Relaxed structures from a DFT study of N on O's site near the interface of SiO2 on the polar faces of GaN

They can include metastable forms and reference structures, such as a clean host or a free molecule. Learned potentials proposed many of the starting structures, and made any amorphous part.

A periodic cell (Ga79H6N76O72Si33, charge +2, net moment 1 μB), relaxed in r2SCAN:
266
Lattice="11.4786 0 0 -0.4415 11.4701 0 0.483 -0.349 25.1699" pbc="T T T"
N 8.448 7.247 0.471
N 2.312 8.812 0.462
N 9.393 4.186 0.657
N 6.261 4.876 0.729
N 3.252 5.717 0.71
N 0.125 6.457 0.716
N 5.404 8.024 0.691
N 1.993 0.438 0.791
N 1.037 3.454 0.833
N 10.712 9.562 0.808
N 7.702 10.41 0.814
N 4.597 11.097 0.806
N 10.383 1.182 0.855
N 7.218 1.919 0.902
N 4.121 2.68 0.928
Ga 8.031 5.446 1.237
Ga 10.259 7.727 1.239
Ga 1.886 7.024 1.283
Ga 7.199 8.582 1.32
Ga 4.061 9.3 1.315
Ga 1.039 10.068 1.319
Ga 9.021 2.425 1.401
Ga 2.791 3.98 1.427
Ga 11.134 4.716 1.362
Ga 5.018 6.203 1.374
Ga 6.79 0.132 1.493
Ga 3.735 0.882 1.478
Ga 0.63 1.675 1.468
Ga 5.895 3.182 1.524
Ga 9.46 10.894 1.459
N 8.071 5.489 3.233
N 10.259 7.764 3.231
N 11.158 4.702 3.312
N 5.001 6.248 3.312
N 1.906 7.027 3.256
N 7.196 8.541 3.273
N 4.094 9.297 3.279
N 1.032 10.062 3.278
N 6.766 0.116 3.412
N 3.686 0.885 3.403
N 0.609 1.654 3.393
N 8.97 2.422 3.36
N 5.878 3.179 3.434
N 2.787 3.96 3.359
N 9.423 10.839 3.389
Ga 0.122 6.504 3.902
Ga 8.513 7.253 3.928
Ga 5.431 8.033 3.95
Ga 10.743 9.531 3.938
Ga 1.911 0.358 4
Ga 10.305 1.158 4.012
Ga 7.213 1.905 4.03
Ga 4.1 2.682 4.039
Ga 1.015 3.454 3.988
Ga 9.384 4.226 3.951
Ga 6.331 4.989 3.978
Ga 3.229 5.755 3.952
Ga 2.342 8.794 3.956
Ga 7.659 10.304 3.998
Ga 4.555 11.061 4.013
N 1.898 0.361 5.943
N 1.005 3.441 5.921
N 9.375 4.223 5.905
N 6.311 4.983 5.928
N 3.237 5.744 5.896
N 0.13 6.502 5.874
N 8.506 7.26 5.897
N 5.435 8.032 5.919
N 2.351 8.809 5.911
N 10.748 9.542 5.896
N 7.645 10.305 5.948
N 10.292 1.144 5.965
N 7.182 1.901 5.963
N 4.088 2.678 5.98
N 4.553 11.069 5.965
Ga 8.949 2.435 6.547
Ga 11.151 4.71 6.526
Ga 1.91 7.014 6.509
Ga 10.274 7.771 6.53
Ga 6.767 0.112 6.59
Ga 3.657 0.875 6.579
Ga 0.595 1.657 6.572
Ga 5.871 3.203 6.577
Ga 2.752 3.98 6.563
Ga 8.061 5.488 6.589
Ga 4.99 6.249 6.58
Ga 7.198 8.528 6.59
Ga 4.114 9.287 6.596
Ga 1.013 10.056 6.585
Ga 9.422 10.802 6.562
N 1.934 7.019 8.438
N 3.647 0.874 8.535
N 0.603 1.646 8.529
N 8.92 2.427 8.479
N 5.852 3.204 8.529
N 2.718 3.99 8.503
N 11.139 4.687 8.475
N 4.991 6.245 8.546
N 10.266 7.772 8.486
N 9.428 10.786 8.522
N 6.767 0.113 8.557
N 8.036 5.479 8.557
N 7.203 8.537 8.565
N 4.126 9.29 8.578
N 1.011 10.062 8.56
Ga 10.268 1.152 9.027
Ga 0.162 6.493 8.995
Ga 4.048 2.71 9.066
Ga 9.374 4.192 9.138
Ga 4.551 11.105 9.148
Ga 1.898 0.368 9.222
Ga 7.167 1.921 9.156
Ga 0.978 3.438 9.188
Ga 3.215 5.748 9.189
Ga 8.522 7.248 9.192
Ga 5.461 7.996 9.214
Ga 2.326 8.766 9.153
Ga 10.744 9.512 9.211
Ga 7.669 10.321 9.203
Ga 6.27 4.966 9.251
N 10.228 1.162 10.906
N 0.227 6.495 10.859
N 3.979 2.742 10.952
N 7.115 1.917 11.125
N 9.353 4.168 11.087
N 3.224 5.743 11.115
N 2.358 8.776 11.11
N 0.903 3.408 11.216
N 8.518 7.225 11.168
N 5.483 8.023 11.244
N 7.715 10.355 11.197
N 4.538 11.122 11.17
N 1.915 0.375 11.275
N 6.214 4.94 11.274
N 10.779 9.459 11.257
Ga 4.113 9.298 11.484
Ga 11.108 4.818 11.599
Ga 3.71 1.025 11.694
Ga 0.438 1.559 11.706
Ga 8.92 2.383 11.689
Ga 5.711 3.11 11.721
Ga 10.354 7.563 11.674
Ga 9.549 10.889 11.68
Ga 6.776 0.137 11.756
Ga 2.713 3.981 11.809
Ga 8.02 5.415 11.791
Ga 1.884 6.969 11.797
Ga 7.28 8.55 11.849
Ga 1.08 10.012 11.928
Ga 4.901 6.243 11.984
O 10.632 6.032 13.04
O 11.025 0.337 13.181
O 4.908 2.051 13.208
H 2.745 3.911 13.336
H 1.666 6.916 13.306
O 8.871 1.839 13.436
O 8.199 5.264 13.587
O 6.168 11.12 13.605
O 7.498 8.769 13.672
O 1.401 9.782 13.695
O 4.749 6.417 13.808
Si 9.879 0.882 14.247
Si 9.639 5.536 14.238
Si 7.29 10.1 14.512
O 3.679 10.603 14.63
O 8.621 10.995 14.704
Si 4.962 2.516 14.789
O 6.016 3.755 14.829
O 10.215 4.182 14.881
O 3.086 8.088 14.948
Si 2.416 9.548 14.902
Si 5.129 11.176 14.982
Si 3.878 6.688 15.145
O 9.684 6.762 15.293
O 3.537 2.914 15.405
O 2.803 5.47 15.372
O 10.577 1.642 15.481
O 5.522 1.193 15.569
O 1.006 3.444 15.748
O 6.169 10.158 15.72
Si 10.909 3.173 15.933
Si 2.498 4.01 16.007
O 7.316 6.001 15.988
Si 6.749 4.46 16.102
O 1.733 9.848 16.331
Si 8.541 7.017 16.389
O 8.323 8.643 16.494
O 7.908 3.45 16.586
O 4.728 6.854 16.555
O 10.624 9.999 16.769
O 5.615 4.53 17.266
O 10.313 3.359 17.444
Si 9.146 9.75 17.393
Si 0.602 9.738 17.47
O 2.618 4.119 17.596
O 8.195 11.055 17.552
Si 5.23 6.001 17.86
O 9.06 6.598 17.857
Si 8.759 3.279 17.963
O 3.76 1.209 18.215
O 0.59 8.273 18.19
O 0.921 10.884 18.58
O 8.397 1.892 18.694
O 6.556 6.509 18.683
Si 8.006 0.342 18.85
O 4.039 5.867 18.941
O 9.457 9.297 18.921
O 6.41 0.102 18.993
O 8.315 4.432 19.015
Si 2.696 4.957 18.954
Si 8.087 6.039 19.032
O 1.411 5.914 19.153
N 4.041 1.278 19.503
Si 0.942 7.413 19.525
Si 5.197 0.055 20.044
Si 1.194 -0.064 20.102
O 2.782 3.835 20.113
O 2.199 8.16 20.221
O 4.135 10.027 20.196
O 8.183 11.178 20.214
O 1.51 1.518 20.303
Si 9.431 10.16 20.305
O 8.556 6.641 20.442
Si 2.933 2.284 20.461
O 11.163 7.282 20.559
O 10.727 11.082 20.567
Si 2.848 9.406 20.992
O 1.783 10.63 21.088
Si 9.709 7.429 21.256
O 9.336 9 21.407
O 5.6 0.545 21.559
O 3.622 2.26 21.944
O 3.209 8.927 22.497
Si 4.859 1.514 22.633
O 9.621 6.843 22.792
O 4.966 4.489 23.462
O 11.023 4.636 23.461
O 1.153 7.545 23.484
O 5.56 9.054 23.483
O 5.959 2.187 23.575
O 9.93 2.216 23.572
O 8.352 4.313 23.565
O 2.354 4.954 23.581
O 6.948 6.635 23.628
O 4.07 0.354 23.656
O 1.349 1.111 23.673
O 9.784 10.763 23.741
O 7.572 -0.22 23.774
O 4.249 6.907 23.793
Si 2.296 8.594 23.812
O 8.22 8.728 23.796
Ga 0.788 5.824 23.934
Si 8.499 7.154 23.911
O 1.548 10.056 23.918
Si 9.811 3.751 23.997
Ga 6.615 3.998 23.967
Ga 11.017 0.889 24.055
Si 3.799 5.356 24.084
Si 5.692 7.603 24.092
Ga 5.418 10.724 24.089
Si 2.457 0.095 24.199
Si 8.336 10.271 24.201
H 7.657 1.495 25.049
H 1.548 3.071 24.98
H 11.162 9.315 24.959
H 4.73 2.328 25.083

A periodic cell (Ga79H6N76O72Si33, charge +2, net moment 1 μB), relaxed in r2SCAN:
266
Lattice="11.4786 0 0 -0.4415 11.4701 0 0.483 -0.349 25.1699" pbc="T T T"
N 2.299 8.857 0.432
N 8.455 7.211 0.508
N 4.586 11.125 0.597
N 9.377 4.192 0.697
N 6.244 4.893 0.743
N 3.216 5.74 0.717
N 0.113 6.49 0.714
N 5.405 8.021 0.682
N 1.889 0.478 0.827
N 1.005 3.478 0.846
N 10.708 9.575 0.818
N 7.715 10.363 0.836
N 10.311 1.197 0.9
N 7.193 1.934 0.892
N 4.105 2.73 0.966
Ga 10.249 7.746 1.248
Ga 4.069 9.356 1.214
Ga 8.011 5.442 1.264
Ga 1.874 7.069 1.263
Ga 7.194 8.557 1.32
Ga 1.025 10.104 1.31
Ga 6.754 0.123 1.38
Ga 3.714 0.892 1.355
Ga 8.973 2.441 1.431
Ga 2.756 4.004 1.438
Ga 11.117 4.749 1.359
Ga 4.991 6.213 1.37
Ga 0.559 1.714 1.494
Ga 5.876 3.195 1.519
Ga 9.449 10.898 1.487
N 1.893 7.053 3.248
N 10.246 7.783 3.241
N 4.087 9.324 3.216
N 6.746 0.127 3.342
N 3.673 0.896 3.332
N 11.141 4.73 3.319
N 8.054 5.501 3.256
N 4.981 6.262 3.313
N 7.185 8.542 3.276
N 1.018 10.079 3.273
N 0.579 1.684 3.416
N 8.947 2.443 3.386
N 5.863 3.197 3.436
N 2.761 3.984 3.372
N 9.412 10.852 3.413
Ga 3.211 5.777 3.947
Ga 0.115 6.529 3.9
Ga 8.502 7.266 3.932
Ga 5.41 8.055 3.919
Ga 2.344 8.823 3.925
Ga 10.738 9.546 3.94
Ga 1.907 0.382 3.965
Ga 10.284 1.175 4.02
Ga 7.186 1.905 4.007
Ga 4.08 2.685 4.002
Ga 0.994 3.48 3.996
Ga 9.37 4.245 3.961
Ga 6.311 5.002 3.979
Ga 7.631 10.32 3.967
Ga 4.54 11.084 3.958
N 1.891 0.384 5.92
N 7.169 1.917 5.946
N 0.993 3.465 5.93
N 9.367 4.247 5.915
N 6.299 5.004 5.929
N 3.225 5.765 5.897
N 0.123 6.524 5.876
N 8.501 7.278 5.9
N 5.421 8.052 5.896
N 2.347 8.831 5.891
N 10.744 9.559 5.897
N 7.631 10.325 5.925
N 4.541 11.092 5.924
N 10.282 1.165 5.969
N 4.073 2.696 5.954
Ga 8.934 2.455 6.539
Ga 11.142 4.736 6.532
Ga 1.9 7.043 6.503
Ga 10.265 7.795 6.534
Ga 9.409 10.822 6.545
Ga 6.75 0.13 6.57
Ga 3.647 0.895 6.559
Ga 0.589 1.675 6.568
Ga 5.853 3.219 6.559
Ga 2.745 3.997 6.559
Ga 8.048 5.512 6.592
Ga 4.979 6.276 6.574
Ga 7.183 8.55 6.57
Ga 4.108 9.314 6.573
Ga 1.01 10.084 6.574
N 1.93 7.04 8.434
N 6.763 0.133 8.528
N 3.642 0.897 8.512
N 0.605 1.665 8.525
N 8.919 2.45 8.468
N 5.842 3.223 8.508
N 2.716 4.006 8.502
N 11.14 4.711 8.479
N 4.989 6.267 8.54
N 10.262 7.793 8.489
N 7.197 8.552 8.538
N 9.433 10.806 8.496
N 8.03 5.504 8.558
N 4.128 9.31 8.55
N 1.016 10.086 8.553
Ga 10.268 1.167 9.021
Ga 0.16 6.516 9.002
Ga 7.164 1.941 9.139
Ga 4.05 2.721 9.073
Ga 9.372 4.213 9.137
Ga 2.337 8.79 9.145
Ga 4.547 11.126 9.133
Ga 1.907 0.391 9.232
Ga 0.976 3.452 9.196
Ga 6.264 4.976 9.248
Ga 3.214 5.765 9.183
Ga 8.513 7.277 9.202
Ga 5.462 8.021 9.214
Ga 10.747 9.538 9.209
Ga 7.675 10.335 9.173
N 10.23 1.181 10.898
N 0.232 6.519 10.868
N 3.985 2.756 10.958
N 7.125 1.951 11.088
N 9.358 4.202 11.075
N 3.232 5.756 11.107
N 2.376 8.79 11.096
N 7.74 10.362 11.121
N 4.535 11.147 11.118
N 0.901 3.426 11.22
N 8.513 7.262 11.177
N 5.487 8.044 11.237
N 10.789 9.482 11.249
N 1.927 0.402 11.285
N 6.216 4.95 11.261
Ga 4.13 9.337 11.491
Ga 11.107 4.842 11.613
Ga 6.798 0.156 11.712
Ga 3.743 1.041 11.744
Ga 0.429 1.568 11.721
Ga 8.92 2.413 11.678
Ga 5.719 3.114 11.737
Ga 10.349 7.593 11.68
Ga 9.537 10.906 11.686
Ga 2.716 3.995 11.81
Ga 8.017 5.447 11.782
Ga 1.894 6.998 11.789
Ga 7.275 8.611 11.89
Ga 1.091 10.033 11.913
Ga 4.914 6.265 11.973
O 10.634 6.054 13.056
O 10.976 0.339 13.189
O 4.888 2.037 13.216
H 2.732 3.946 13.336
H 1.7 6.897 13.301
O 8.942 1.988 13.441
O 6.661 -0.176 13.455
O 8.19 5.302 13.572
O 7.434 8.926 13.683
O 1.46 9.765 13.659
O 4.784 6.363 13.797
Si 9.615 5.584 14.25
Si 9.839 0.934 14.263
Si 7.108 10.344 14.402
Si 4.968 2.427 14.814
O 8.525 11.114 14.752
O 6.056 3.647 14.875
O 3.138 8.066 14.911
Si 2.388 9.496 14.928
O 3.571 10.628 14.92
O 10.165 4.254 14.958
Si 3.93 6.674 15.133
O 9.637 6.833 15.281
O 3.518 2.895 15.357
O 2.837 5.477 15.397
O 10.589 1.686 15.482
O 5.441 1.194 15.75
O 0.993 3.501 15.727
O 6.131 10.226 15.712
Si 10.899 3.212 15.946
Si 4.767 11.068 15.919
Si 2.508 4.002 15.97
O 7.367 5.873 16.031
Si 6.775 4.345 16.155
O 1.561 9.621 16.3
Si 8.527 6.97 16.434
O 4.799 6.832 16.534
O 8.214 8.557 16.637
O 7.901 3.326 16.699
O 10.512 9.955 16.845
O 5.615 4.473 17.293
O 10.348 3.371 17.481
Si 0.5 9.648 17.485
Si 9.037 9.687 17.47
O 4.246 10.77 17.45
O 2.658 4.032 17.573
O 8.114 11.009 17.668
Si 5.271 5.97 17.843
O 9.108 6.507 17.872
Si 8.813 3.246 18.044
O 0.491 8.23 18.282
O 0.954 10.842 18.52
O 6.588 6.466 18.688
O 8.551 1.863 18.831
Si 2.718 4.934 18.894
O 4.043 5.86 18.892
Si 8.054 0.349 18.986
O 9.385 9.233 18.995
Si 4.539 11.119 18.979
O 6.439 0.262 19.145
O 8.341 4.397 19.089
O 1.413 5.853 19.097
Si 8.122 6.006 19.062
N 4.016 1.159 19.313
Si 0.942 7.333 19.552
O 4.063 9.972 19.997
Si 1.215 -0.145 20.057
O 2.824 3.801 20.057
O 2.227 8.059 20.216
O 1.667 1.424 20.25
O 8.181 11.12 20.334
Si 3.036 2.268 20.371
Si 9.445 10.115 20.359
O 8.572 6.655 20.461
O 10.731 11.096 20.494
O 11.206 7.146 20.619
Si 2.868 9.34 20.951
O 1.763 10.52 21.036
Si 9.755 7.375 21.298
O 9.479 8.966 21.474
O 4.042 2.192 21.602
O 5.33 0.023 22.335
O 3.249 8.89 22.454
Si 4.866 1.473 22.817
O 9.666 6.758 22.816
O 5.718 8.947 23.388
O 6.084 2.239 23.547
O 4.902 4.434 23.51
O 11.067 4.587 23.532
O 1.119 7.653 23.504
O 9.773 2.229 23.611
O 8.371 4.43 23.63
O 2.322 5.037 23.55
O 6.97 6.55 23.65
O 1.109 1.177 23.694
O 7.785 -0.257 23.784
O 4.28 6.892 23.794
O 8.308 8.627 23.824
Si 2.296 8.693 23.784
O 1.689 10.211 23.843
O 9.911 10.647 23.815
Ga 5.604 10.681 23.782
O 3.673 1.103 23.905
Ga 0.759 5.9 23.923
Si 8.527 7.04 23.936
Si 9.794 3.769 24.04
Ga 6.61 4.024 23.962
Ga 10.846 0.891 24.097
Si 3.771 5.37 24.09
Si 5.734 7.551 24.08
Si 2.313 0.292 24.238
Si 8.444 10.162 24.233
H 7.65 1.556 25.035
H 1.498 3.084 24.991
H 11.13 9.344 24.971
H 4.652 2.413 25.121

A periodic cell (Ga79H6N76O72Si33, charge +3), relaxed in r2SCAN:
266
Lattice="11.4786 0 0 -0.4415 11.4701 0 0.483 -0.349 25.1699" pbc="T T T"
N 2.304 8.862 0.432
N 8.458 7.222 0.506
N 4.589 11.133 0.605
N 9.381 4.201 0.706
N 3.219 5.749 0.728
N 0.116 6.499 0.718
N 5.408 8.027 0.687
N 1.894 0.487 0.83
N 6.25 4.903 0.754
N 10.712 9.584 0.819
N 7.72 10.368 0.841
N 10.315 1.205 0.905
N 7.198 1.942 0.898
N 1.009 3.487 0.851
N 4.109 2.74 0.973
Ga 10.251 7.755 1.242
Ga 4.07 9.363 1.211
Ga 8.017 5.455 1.264
Ga 1.876 7.08 1.26
Ga 7.196 8.563 1.317
Ga 1.031 10.112 1.302
Ga 6.759 0.129 1.378
Ga 3.718 0.901 1.354
Ga 8.977 2.45 1.431
Ga 2.759 4.014 1.442
Ga 11.121 4.759 1.357
Ga 4.994 6.223 1.373
Ga 0.565 1.722 1.491
Ga 5.881 3.204 1.521
Ga 9.453 10.905 1.484
N 10.249 7.789 3.242
N 4.09 9.329 3.22
N 6.75 0.132 3.344
N 3.677 0.902 3.336
N 11.146 4.736 3.324
N 8.058 5.508 3.262
N 4.984 6.267 3.32
N 1.896 7.059 3.254
N 7.188 8.547 3.278
N 1.022 10.085 3.273
N 0.583 1.69 3.419
N 8.951 2.449 3.39
N 5.867 3.202 3.441
N 2.764 3.989 3.38
N 9.416 10.857 3.413
Ga 0.119 6.535 3.9
Ga 8.507 7.272 3.935
Ga 5.414 8.061 3.922
Ga 2.348 8.828 3.926
Ga 10.744 9.551 3.939
Ga 1.911 0.386 3.965
Ga 10.289 1.178 4.021
Ga 7.191 1.907 4.008
Ga 4.084 2.688 4.005
Ga 0.997 3.484 3.999
Ga 9.375 4.249 3.962
Ga 6.315 5.007 3.982
Ga 3.214 5.783 3.951
Ga 7.636 10.323 3.966
Ga 4.545 11.087 3.958
N 1.893 0.389 5.922
N 7.173 1.921 5.948
N 0.996 3.47 5.937
N 9.371 4.252 5.919
N 6.303 5.009 5.934
N 3.227 5.77 5.905
N 0.125 6.53 5.88
N 8.504 7.283 5.903
N 5.424 8.056 5.9
N 2.348 8.836 5.895
N 10.747 9.564 5.898
N 7.633 10.328 5.926
N 4.544 11.096 5.926
N 10.285 1.17 5.971
N 4.076 2.7 5.959
Ga 8.936 2.459 6.543
Ga 11.145 4.743 6.535
Ga 1.901 7.05 6.505
Ga 10.266 7.801 6.536
Ga 9.41 10.828 6.547
Ga 6.752 0.134 6.573
Ga 3.649 0.899 6.562
Ga 0.591 1.68 6.573
Ga 5.856 3.223 6.563
Ga 2.749 4.001 6.564
Ga 8.051 5.518 6.597
Ga 4.981 6.282 6.579
Ga 7.184 8.555 6.574
Ga 4.11 9.32 6.576
Ga 1.011 10.091 6.579
N 1.931 7.042 8.442
N 6.765 0.134 8.53
N 3.644 0.898 8.514
N 0.607 1.668 8.53
N 8.921 2.452 8.471
N 5.845 3.224 8.51
N 2.718 4.006 8.512
N 11.143 4.714 8.486
N 4.99 6.268 8.549
N 10.264 7.796 8.492
N 7.198 8.553 8.54
N 9.436 10.809 8.496
N 8.032 5.506 8.561
N 4.131 9.311 8.552
N 1.017 10.09 8.557
Ga 10.271 1.168 9.028
Ga 0.158 6.52 9.004
Ga 7.167 1.941 9.144
Ga 4.056 2.719 9.078
Ga 9.374 4.214 9.142
Ga 2.341 8.797 9.145
Ga 4.548 11.127 9.14
Ga 1.91 0.396 9.243
Ga 0.977 3.45 9.205
Ga 3.215 5.766 9.182
Ga 8.516 7.279 9.207
Ga 5.465 8.023 9.223
Ga 10.748 9.541 9.215
Ga 7.678 10.337 9.176
Ga 6.268 4.974 9.254
N 10.231 1.184 10.902
N 0.232 6.522 10.874
N 3.989 2.756 10.962
N 7.126 1.951 11.089
N 9.364 4.203 11.077
N 3.235 5.755 11.118
N 2.38 8.792 11.097
N 7.743 10.361 11.121
N 4.534 11.147 11.119
N 0.9 3.427 11.232
N 8.515 7.262 11.177
N 5.487 8.043 11.24
N 10.787 9.484 11.249
N 1.929 0.408 11.291
N 6.221 4.944 11.259
Ga 4.135 9.34 11.509
Ga 11.106 4.845 11.63
Ga 6.798 0.157 11.715
Ga 0.425 1.564 11.741
Ga 8.919 2.414 11.687
Ga 10.345 7.598 11.696
Ga 9.533 10.909 11.698
Ga 3.749 1.042 11.768
Ga 5.721 3.11 11.755
Ga 2.72 3.988 11.806
Ga 8.017 5.448 11.785
Ga 1.897 7.008 11.766
Ga 7.275 8.611 11.896
Ga 1.086 10.04 11.913
Ga 4.929 6.262 11.981
O 10.638 6.063 13.065
O 10.97 0.343 13.194
O 4.887 2.018 13.215
H 2.744 3.936 13.335
H 1.699 6.882 13.289
O 8.931 1.982 13.442
O 6.213 11.271 13.447
O 8.198 5.29 13.566
O 1.447 9.751 13.647
O 7.44 8.918 13.682
O 4.817 6.322 13.797
Si 9.827 0.933 14.275
Si 9.612 5.587 14.263
Si 7.1 10.333 14.409
Si 4.959 2.401 14.828
O 3.143 8.034 14.814
O 8.515 11.109 14.751
O 6.05 3.62 14.877
Si 2.377 9.457 14.914
O 3.548 10.596 14.937
O 10.166 4.258 14.964
Si 3.929 6.646 15.112
O 3.501 2.881 15.33
O 2.821 5.454 15.334
O 9.617 6.845 15.277
O 10.571 1.686 15.491
O 5.418 1.159 15.749
O 0.983 3.487 15.723
O 6.114 10.205 15.702
Si 4.744 11.033 15.946
Si 10.889 3.212 15.961
Si 2.499 3.99 15.959
O 7.345 5.878 16.008
Si 6.759 4.347 16.152
O 1.528 9.497 16.27
Si 8.499 6.975 16.429
O 4.761 6.823 16.525
O 8.182 8.561 16.634
O 7.897 3.345 16.701
O 10.491 9.92 16.839
O 5.597 4.48 17.282
O 10.333 3.37 17.492
O 2.663 4.061 17.547
Si 0.477 9.563 17.466
Si 9.009 9.687 17.471
O 4.256 10.688 17.464
O 8.081 11.011 17.674
Si 5.248 5.971 17.845
O 9.086 6.509 17.861
Si 8.796 3.259 18.054
O 0.457 8.151 18.268
O 0.976 10.745 18.485
O 6.572 6.473 18.675
O 8.507 1.874 18.83
Si 2.725 4.9 18.909
O 4.03 5.861 18.899
Si 8.017 0.359 18.992
O 9.365 9.241 18.995
Si 4.454 11.162 18.989
O 8.332 4.413 19.101
O 1.405 5.797 19.131
Si 8.105 6.022 19.062
O 6.395 0.259 19.171
N 4.073 1.214 19.201
Si 0.934 7.284 19.553
Si 1.242 -0.191 19.999
O 2.867 3.751 20.035
O 4.027 9.964 19.991
O 1.812 1.355 20.102
O 2.217 8.022 20.204
Si 3.197 2.213 20.299
Si 9.454 10.145 20.343
O 8.174 11.136 20.334
O 10.735 11.148 20.422
O 8.553 6.694 20.453
O 11.199 7.122 20.626
Si 2.851 9.313 20.929
O 1.704 10.455 21.04
Si 9.752 7.397 21.285
O 9.519 9 21.467
O 4.08 2.263 21.636
O 5.353 0.052 22.342
O 3.241 8.877 22.443
Si 4.874 1.502 22.817
O 9.659 6.775 22.806
O 5.704 8.96 23.404
O 4.91 4.434 23.534
O 11.071 4.594 23.541
O 1.107 7.666 23.518
O 9.766 2.236 23.628
O 6.093 2.251 23.583
O 8.379 4.45 23.641
O 2.321 5.039 23.569
O 1.114 1.189 23.704
O 6.968 6.555 23.655
O 7.787 -0.242 23.802
O 4.283 6.891 23.798
O 8.298 8.637 23.821
Si 2.295 8.7 23.77
O 1.7 10.22 23.849
Ga 5.605 10.695 23.783
O 9.915 10.654 23.826
O 3.685 1.109 23.91
Ga 0.76 5.911 23.914
Si 8.527 7.05 23.927
Si 9.798 3.779 24.044
Ga 6.623 4.044 23.967
Ga 10.851 0.9 24.092
Si 3.771 5.373 24.098
Si 5.733 7.558 24.082
Si 2.323 0.303 24.235
Si 8.446 10.17 24.233
H 7.653 1.565 25.041
H 1.505 3.097 24.995
H 11.135 9.351 24.971
H 4.657 2.425 25.127
